Simulation summary

1. gaseous Si(NMe2)3(OMe), name: tris(dimethylamino)(methoxy)silane: B2GP-PLYP-D3(BJ)//ωB97X-D3(BJ) (remark: not checked against measurements) vertical ionization energy 7.96 eV, adiabatic ionization potential 7.21 eV
2. diamond cubic elemental silicon (Fd-3m, No. 227), substitutional iron dopant (Fe_Si), net spin 3 μB at charge +1 and 4 μB at charge 0: DD-r2SCAN + one-dimensional multiphonon theory with HSE06 coupling (remark: the spin is unsure; from an extrapolated curve; such values missed their lab check badly, and real capture can be far faster) hole trapping cross-section at 300 K, direct multiphonon mechanism, trap charge 0 before capture 2.9e-14 cm²